Computed values

- ordered Cd0.75Hg0.25S0.5Te0.5 (space group R3m), I on the S site (IS) (next to 4 Cd), 1 out of 8: LDA calculated occupied-unoccupied gap 0.000 eV
- Zn2Hg4Se3Te3 (space group P3m1), Ga on the Zn site (GaZn) (next to 4 Se), 1 out of 6: HSE06 calculated occupied-unoccupied gap 0.000 eV
- InAl4N2P3 (space group R3m), As substituting for P (site 2 of 3), 8.33% As: vdW-DF3-opt2 calculated occupied-unoccupied gap 0.000 eV
- orthorhombic ZrCaO3 (space group Pnma), C on the O site (CO) (3-fold site), 1 out of 24: r2SCAN+rVV10 calculated occupied-unoccupied gap 0.908 eV
- ordered Ga0.75Al0.25Sb (space group P-4m2): N12 calculated occupied-unoccupied gap 0.181 eV
- SnTeS4 (space group Pmn21), In on the Te site (InTe), 1 out of 4: DSH calculated occupied-unoccupied gap 0.000 eV
- InSbTe2 (space group R-3m), Bi on the Te site (BiTe), 12.5% Bi doping: HSE06 calculated occupied-unoccupied gap 0.000 eV
- Ga3In4As3Sb4 (space group P1), Cd on the In site (CdIn) (site 1 of 4), 1 out of 8: HSE06 calculated occupied-unoccupied gap 0.000 eV